crystal & space group & system & theory & remark & result \\
\hline
NiCo₂S₄ & Fd3̄m & - & GGA-PBEsol & - & density of states within about 0.4 eV of the Fermi level 0.521 states/eV per atom \\
MgCd2Mn3Te6 & P4/mmm & at 2 GPa & LDA & - & density of states within about 0.4 eV of the Fermi level 0.446 states/eV per atom; spin polarisation near the Fermi level -19.03 %; largest spin moment on one atom 4.386 μB \\
HfZr₂NbO₈ & Pmm2 & biaxial ε_∥ = +3.6%, (001) plane & WC & doubtful: the average over energy may be far from the value at the Fermi level itself, and can even change the other way & density of states within about 0.4 eV of the Fermi level 0.249 states/eV per atom \\
Si₆Ge₃CSn₂ & Cm & biaxially strained by -2.25% in the (001) plane, cell otherwise fixed & GGA-PBEsol & - & density of states within about 0.4 eV of the Fermi level 0.124 states/eV per atom \\